With transition-state theory on ωB97M-V//r²SCAN+rVV10, we obtain for the reaction O-H* + butanal → O-(butanal·H)* on amorphous SiO₂ surface bearing 4.1 OH groups per nm² (at a gas pressure of 10 Pa, in a 1.45 nm² simulation cell) (remark: r2SCAN+rVV10 missed its lab check on sticking probabilities; one patch of a glass that a learned potential made; the slab has a lower form) a Arrhenius activation energy of the reaction from the adsorbed state (250 °C) of 1.35 eV, a log10 of the rate constant of the reaction from the adsorbed state in s⁻¹ (250 °C) of -0.6, a log10 of the reverse rate constant in s⁻¹ (250 °C) of 4.8 and a log10 of the forward rate per site in s⁻¹, ignoring the reverse reaction (250 °C) of -3.8. Calculations on the reaction O-H* + HfCl4 → O-HfCl3* + HCl at a full inhibitor layer of ethanethiol (bound by EtSH + OH* → C2H5S* + H2O; 3.3 per nm²) on amorphous HfO₂ surface bearing 6.7 OH groups per nm² (at a gas pressure of 10 Pa, in a 1.19 nm² simulation cell) with transition-state theory on r²SCAN+rVV10 (remark: not checked against measurements; from a constrained structure, not a true saddle; one patch of a glass that a learned potential made; with estimated vibrations) yield a Arrhenius activation energy of the reaction from the adsorbed state (250 °C) of 0.63 eV, a log10 of the prefactor of the reaction from the adsorbed state in s⁻¹ (250 °C) of 13.1, a log10 of the rate constant of the reaction from the adsorbed state in s⁻¹ (250 °C) of 7.1 and a log10 of the reaction probability per collision (250 °C) of 0.0. Calculations on the reaction [C2H2N3]H* + Hf(NMe2)4 → [C2H2N3]Hf(NMe2)3* + HNMe2 (Hf(NMe2)4 = tetrakis(dimethylamido)hafnium) at a full inhibitor layer of 1,2,4-triazole (bound by triazole → C2H3N3*; 3.8 per nm²), less one molecule per cell, on clean ruthenium (0001) surface (at a gas pressure of 10 Pa, in a 1.57 nm² simulation cell) with transition-state theory on optB88-vdW//r²SCAN+rVV10 (remark: not checked against measurements; from a constrained structure, not a true saddle; the top may be a constrained point on the way into the layer; with estimated vibrations) yield a Arrhenius activation energy of the reaction from the adsorbed state (250 °C) of 0.11 eV, a log10 of the rate constant of the reaction from the adsorbed state in s⁻¹ (250 °C) of 7.9, a log10 of the reverse rate constant in s⁻¹ (250 °C) of 7.3 and a log10 of the reaction probability per collision (250 °C) of -1.2. Calculations on the reaction Si-H* + BuSH → Si-SBu* + H2 (BuSH = butanethiol) on β-Si3N4(0001) with 6.0 Si-H and 6.0 NH per nm² (1.50 nm² cell, gas at 10 Pa) with transition-state theory on rev-vdW-DF2//r²SCAN+rVV10 (remark: this method missed its lab check on sticking probabilities) yield a Arrhenius activation energy of the reaction from the adsorbed state (250 °C) of 1.93 eV, a log10 of the rate constant of the reaction from the adsorbed state in s⁻¹ (250 °C) of -6.9, a log10 of the reverse rate constant in s⁻¹ (250 °C) of -10.9 and a log10 of the reaction probability per collision (250 °C) of -19.6. With transition-state theory on r²SCAN+rVV10, we obtain for the reaction Ru(EtCp)2 → C14H17Ru* + H* (by C-H scission; Ru(EtCp)2 = bis(ethylcyclopentadienyl)ruthenium) at a full inhibitor layer of acetic acid (bound by AcOH → C2H3O2* + ½ H2; 7.4 per nm²), less one molecule per cell, on clean tungsten (110) surface (at a gas pressure of 10 Pa, in a 1.48 nm² simulation cell) (remark: not checked against measurements; with estimated vibrations) a Arrhenius activation energy of the reaction from the adsorbed state (250 °C) of 1.36 eV, a log10 of the prefactor of the reaction from the adsorbed state in s⁻¹ (250 °C) of 12.6, a log10 of the rate constant of the reaction from the adsorbed state in s⁻¹ (250 °C) of -0.5, a log10 of the reverse rate constant in s⁻¹ (250 °C) of 9.5 and a log10 of the reaction probability per collision (250 °C) of -15.4.